Simulation summary

With r2SCAN meta-GGA, we obtain for Sc2MgGa2 (P4/mbm) (partner: GaN(10-10), face: (2 1 1)) a work of adhesion to GaN(10−10) (r2SCAN) of 2.40 J/m2 and a wetting ratio on GaN(10−10) (r2SCAN) of 0.90. Calculations on δ-TaN (Fm-3m) with r2SCAN meta-GGA yield a work of adhesion to GaN(10−10) (r2SCAN) of 3.53 J/m2. Calculations on Ta₂Si (ditantalum silicide) (I4/mcm, No. 140) with r2SCAN meta-GGA yield a work of adhesion to GaN(10−10) (r2SCAN) of 2.72 J/m2.